Calculated properties

Compound & Space group & System & expt. & Theory & Remark & Result \\
\hline
2H-metallic silver & - & - & - & SCC-DFTB (tight binding) & - & mean density of states in a window of roughly ±0.2 eV centred on E$_{F}$ 0.350 states/eV per atom; Fermi velocity averaged over the Fermi surface 11.26 10⁵ m/s \\
InGaSeTe & P1, triclinic & $\mathrm{Sb_{Te}}$ (site 1 of 2), 1 out of 8 & - & PBE+D3(BJ) & - & calculated highest occupied to lowest unoccupied eigenvalue gap 0.000 eV \\
HfSiSe (hafnium silicon selenide) & P4/nmm, tetragonal & (100) slab, film thickness 3.6 Å & - & DFT-LDA & - & work function 4.77 eV \\
Fe$_{4}$SbAs$_{3}$S$_{4}$ & P1, triclinic & - & - & PET-OMat-S (machine-learned potential) & - & G$_{Hill}$ 100.3 GPa; aggregate Young's modulus Y (VRH) 246.8 GPa; largest normal-mode wavenumber at the simulation cell's Brillouin-zone center 472.4 1/cm; mixing enthalpy with respect to P21/c FeSbS and P21/c FeAsS 17.30 meV atom⁻¹; Hill-averaged Poisson ratio 0.230; v$_{L}$ (polycrystal) 6.675 km s⁻¹ \\
SrB6 & Pm-3m & (311) surface, 5.0 Å film & - & r2SCAN meta-GGA & - & surface energy σ 2.35 J m-2 \\
fcc ytterbium & - & (001) slab, film thickness 16.1 Å & - & r2SCAN meta-GGA & - & surface energy σ 0.50 J m-2 \\
1T-nickel ditelluride & - & $\mathrm{Ni_{i}}^{0}$, 27-atom supercell & - & DFT (PBEsol) & - & mean density of states in a window of roughly ±0.4 eV centred on E$_{F}$ 0.560 states/eV per atom \\
CsBe2BO3F2 & R32 & - & a = 4.439, c = 21.125 Å (single crystal) & DFT (PBE) & - & unit-cell parameter a 4.493 Å; c lattice constant 21.88 Å \\
SiO$_{2}$ (silicon(IV) oxide) & - & (100) film, roughly 13 Å in thickness, outermost O sites occupied by Se & - & DFT (PBE) & - & work function 3.59 eV \\
PtGa & P2$_{1}$3, cubic & (110) slab, film thickness 6.9 Å & - & DFT (PBEsol) & - & mean density of states in a window of roughly ±0.2 eV centred on E$_{F}$ 0.313 states/eV per atom \\
Sb$_{4}$SeTe$_{5}$ & C2/m, monoclinic & (010) slab, film thickness 4.2 Å & - & DFT (PBE) & - & CBM depth below vacuum 3.56 eV \\
PbSnSeTe & R3m, rhombohedral & (11$\bar{2}$0) slab, film thickness 8.9 Å & - & DFT (PBEsol) & doubtful: it includes the strain energy of another functional's geometry & surface energy σ 0.32 J m-2 \\
Zr$_{2}$GeSiO$_{8}$ & I$\bar{4}$, tetragonal & $\mathrm{Va_{Zr}}^{0}$ (site 2 of 2), relative to the pure elements, supercell of 24 atoms & - & SevenNet-l3i5 (machine-learned potential) & - & formation energy E$_{f}$ 15.99 eV \\
C1b NiMnSb & - & $\mathrm{Va_{Ni}}^{0}$, 24-atom supercell & - & DFT (PBE) & - & mean outward relaxation of the nearest neighbours around the defect -0.056 Å; largest displacement of a host atom 0.074 Å \\
IrO$_{2}$ (iridium(IV) oxide) & Pa$\bar{3}$, cubic & $\mathrm{P_{O}}$, 6.25% P doping & - & DFT (PBEsol) & - & mean density of states in a window of roughly ±0.4 eV centred on E$_{F}$ 0.584 states/eV per atom \\
CoWP & Pnma, orthorhombic & (100) slab, film thickness 11.6 Å & - & DFT (PBE) & - & work function 4.94 eV \\
Ga$_{3}$PBi$_{2}$ & Imm2, orthorhombic & (100) slab, film thickness 8.5 Å & - & DFT (PBEsol) & - & calculated min. direct gap 0.692 eV \\
Au$_{3}$Cu$_{3}$Sn$_{5}$Bi & P3m1, trigonal & $\mathrm{Ag_{Au}}$ (site 2 of 3), 16.7% Ag doping & - & r2SCAN meta-GGA & - & unit-cell parameter a 4.298 Å; c lattice constant 15.97 Å; average distance from the dopant site to its 8 nearest neighbors 2.885 Å; ΔV$_{atom}$/V$_{atom}$ 0.097 % \\
B$_{2}$CTe & R3m, rhombohedral & sheet, 1L & - & rev-vdW-DF2 & doubtful & work function 3.19 eV \\
Sr2TlAsI2 & P-6m2 & under +0.75% of biaxial strain in the (0001) plane (on the ordered crystal's own axes) & - & DFT (PBE) & - & unit-cell parameter a 4.601 Å; c lattice constant 12.92 Å \\
MgCNi$_{3}$ & Pm$\bar{3}$m, cubic & $\mathrm{B_{C}}$, 1 out of 8 & - & DFT (PBEsol) & - & unit-cell parameter a 3.780 Å; average distance from the dopant site to its 6 nearest neighbors 1.924 Å; ΔV$_{atom}$/V$_{atom}$ 0.564 % \\
Zr$_{2}$Ti$_{3}$MoN$_{6}$ & Cm, monoclinic & - & - & PET-OMat-S (machine-learned potential) & - & G$_{Hill}$ 126.0 GPa; aggregate Young's modulus Y (VRH) 323.7 GPa; largest normal-mode wavenumber at the simulation cell's Brillouin-zone center 624.4 1/cm; Hill-averaged Poisson ratio 0.285; v$_{L}$ (polycrystal) 7.960 km s⁻¹; transverse acoustic velocity v$_{T}$ in polycrystalline form 4.366 km s⁻¹ \\
In2AlN3 & Cmc21 & (100) surface, 15.3 Å film & - & DFT (PBEsol) & - & CBM depth below vacuum 4.44 eV \\
GeSb2Se4 & R3m & sheet, 1 layer & - & DFT-LDA & - & cleavage energy E$_{cl}$ 0.44 J m-2 \\